Crystal; Space group; Method; E_form [eV atom⁻¹]
trigonal ordered In₀.₂₅Ga₀.₇₅P₀.₇₅As₀.₂₅; No. 156; LDA; -0.31